RuSbO₄ [I4₁md, no. 109]
functional: r²SCAN
ω_max: 747 cm⁻¹
mean vibrational frequency: 399 cm⁻¹
first-moment Debye temperature: 765 K
maximum phonon gap: 116 cm⁻¹
zero-point vibrational energy: 74.2 meV atom⁻¹
constant-volume specific heat (Cv, 298 K): 0.379 J/(g K)

cubic spinel CdIn₂O₄, p-type conduction
functional: r²SCAN + spin-orbit coupling
remark: The undoped crystal's own electrons and holes change the coefficient by 10 μV/K or more up to 10¹⁸ per cm³ at 900 K, and the second set's often at heavier doping and lower temperature too. Those values hang on the gap, and on giving electrons and holes the same relaxation time. r2SCAN usually makes a gap too narrow. HSE06 gives these bands a gap of 2.53 eV; The holes are so heavy that they may hop rather than move in bands, which the calculation assumes
S (600 K, doping 1e+18 cm⁻³): 901 μV K⁻¹
S (600 K, doping 1e+19 cm⁻³): 703 μV K⁻¹
S (600 K, doping 1e+20 cm⁻³): 505 μV K⁻¹
S (600 K, doping 1e+21 cm⁻³): 306 μV K⁻¹